Simulation summary

(111)-oriented CoSi₂ with a bare surface ending in the atomic planes Si, Co, Si, Al atom (in C2H5Al; bonded to C, and to 3 Si and 3 Co of the surface) of reacted AlEt3 (split into C2H5Al (on Co and Si) and 2 × C2H5 (on Si)), coverage 0.91 per nm²
functional: RPBE ΔSCF on r²SCAN+rVV10 geometries
remark: its lab check passed, but had no case like this; its calibration, in a metal, may not carry over; other products may be lower
core-level Al 2p3/2 binding energy (from the Fermi level, calibrated to one measured line): 72.57 eV

clean (0001) face of Al₂O₃ in the alpha phase, surface Al atom (bonded to 3 O, and to F of the adsorbate; 0.3 Å above the adsorbate-free surface's top heavy atom) beside intact adsorbed SiF4, coverage 0.73 per nm²
functional: HSE06 ΔSCF on r²SCAN+rVV10 geometries
remark: its lab check passed, but had no case like this; partly dissociated, with a bond stretched by over 18%; its calibration, in a metal, may not carry over; a bond of the surface opens
core-level Al 2p3/2 binding energy (from the vacuum level of the adsorbate-free surface, calibrated to one measured line): 78.96 eV

clean (110)-oriented NiAl surface, Al atom (bonded to C and 2 Cl, and to Ni of the surface) of intact adsorbed AlMeCl2, coverage 1.08 per nm²
functional: RPBE ΔSCF on r²SCAN+rVV10 geometries
remark: its lab check passed, but had no case like this; its calibration, in a metal, may not carry over
core-level Al 2p3/2 binding energy (from the Fermi level, calibrated to one measured line): 73.31 eV

Mo(110), with half a layer of O in threefold hollows (2×1), Al atom (in AlCl2; bonded to 2 Cl, and to 2 O of the surface) of reacted AlCl3 (split into AlCl2 (on O) and Cl (on Mo)), coverage 0.89 per nm²
functional: PBEsol ΔSCF on r²SCAN+rVV10 geometries
remark: its lab check passed, but had no case like this; its calibration, in a metal, may not carry over; other products may be lower
core-level Al 2p3/2 binding energy (from the Fermi level, calibrated to one measured line): 74.48 eV

β-Si3N4(0001) with 6.0 NH2 and 6.0 NH per nm², Al atom (in C2H6Al; bonded to 2 C, and to 3 N of the surface) of the adsorbed product of the step N-H* + AlMe3 → N-AlMe2* + CH4, coverage 0.67 per nm²
functional: PBEsol ΔSCF on r²SCAN+rVV10 geometries
remark: its lab check passed, but had no case like this; its calibration, in a metal, may not carry over; the product may have lower forms
core-level Al 2p3/2 binding energy (from the vacuum level of the adsorbate-free surface, calibrated to one measured line): 76.55 eV

AlN(10-10) with one NH₂ adsorbed at each top-layer Al site and one H at each top-layer N site, Al atom (in CH3Al; bonded to C, and to 3 N of the surface) of the adsorbed product of the step N-H* + N-AlMe2* → (N)2AlMe* + CH4 (earlier: AlMe3 monomer binds at N-H and loses Me as CH4), coverage 1.08 per nm²
functional: HSE06 ΔSCF on r²SCAN+rVV10 geometries
remark: its lab check passed, but had no case like this; its calibration, in a metal, may not carry over; the product may have lower forms
core-level Al 2p3/2 binding energy (from the vacuum level of the adsorbate-free surface, calibrated to one measured line): 77.51 eV

bare Al(111), surface Al atom (bonded to 11 Al, and to Mo of the adsorbate; 2.3 Å below the adsorbate-free surface's top heavy atom; one of 2 alike) beside the adsorbed product of the step MoO2Cl* → MoO2* + Cl* (earlier: MoO2Cl2 dissociates at its bond to Cl), coverage 0.91 per nm²
functional: PBEsol ΔSCF on r²SCAN+rVV10 geometries
remark: its lab check passed, but had no case like this; the product may have lower forms
core-level Al 2p3/2 binding energy (from the Fermi level, calibrated to one measured line): 72.50 eV
core-level Al 2p3/2 binding-energy shift (relative to the substrate's own line): -0.14 eV

(101) surface of α-cristobalite SiO₂ with a single-silanol density of 4.9 nm⁻², Al atom (bonded to 3 C, and to O of the surface) of intact adsorbed AlEt3, coverage 0.61 per nm²
functional: PBEsol ΔSCF on r²SCAN+rVV10 geometries
remark: its lab check passed, but had no case like this; its calibration, in a metal, may not carry over
core-level Al 2p3/2 binding energy (from the vacuum level of the adsorbate-free surface, calibrated to one measured line): 77.45 eV

clean (110)-oriented RuAl surface, surface Al atom (bonded to 6 Ru and 4 Al, and to B of the adsorbate; level with the adsorbate-free surface's top heavy atom) beside intact adsorbed BH3, coverage 1.00 per nm²
functional: PBEsol ΔSCF on r²SCAN+rVV10 geometries
remark: its lab check passed, but had no case like this; partly dissociated, with a bond stretched by over 18%; its calibration, in a metal, may not carry over
core-level Al 2p3/2 binding energy (from the Fermi level, calibrated to one measured line): 71.98 eV

fluorinated (-111) facet of m-HfO₂ (θ_F = 18.3 nm⁻²), Al atom (in CH3Al; bonded to C, and to 3 F of the surface) of reacted AlMe3 (split into CH3Al (on F) and C2H6 (with no bond to the surface)), coverage 0.76 per nm²
functional: HSE06 ΔSCF on r²SCAN+rVV10 geometries
remark: its lab check passed, but had no case like this; the surface is metastable, as it has a lower form; its calibration, in a metal, may not carry over; other products may be lower
core-level Al 2p3/2 binding energy (from the vacuum level of the adsorbate-free surface, calibrated to one measured line): 82.57 eV

gaseous tris(acetylacetonato)aluminium (Al(acac)3), Al atom (bonded to 6 O), isolated molecule
functional: PBEsol ΔSCF on r²SCAN+rVV10 geometries
remark: its lab check passed, but lacked some of these elements; its calibration, in a metal, may not carry over
core-level Al 2p3/2 binding energy (from the vacuum level, calibrated to one measured line): 78.96 eV

bare Ir(111), Al atom (bonded to O and 2 C, and to 2 Ir of the surface) of intact adsorbed AlMe2(OiPr), coverage 0.98 per nm²
functional: PBEsol ΔSCF on r²SCAN+rVV10 geometries
remark: its lab check passed, but had no case like this; partly dissociated, with a bond stretched by over 18%; its calibration, in a metal, may not carry over
core-level Al 2p3/2 binding energy (from the Fermi level, calibrated to one measured line): 72.83 eV